Calculated properties

## ferroelectric orthorhombic HfO2, complex of a Sr-on-Hf substitution and an O monovacancy (Sr_Hf–V_O), charge +1, spin 1/2, on the O site with 3 Hf at a mean 2.10 Å, about C1 symmetry, nucleus: Hf with 8 O at 2.05 to 2.81 Å, 2.81 Å from the atom with the most spin
DD-PBE0 on HSE06 geometries results
remark: this charge is never the stable one; the electron may be partly the host's own; the isotropic part lacks core polarization
isotropic ¹⁷⁷Hf hyperfine coupling a: -8.51 MHz
axial ¹⁷⁷Hf hyperfine coupling b (A∥ = a + 2b): -0.35 MHz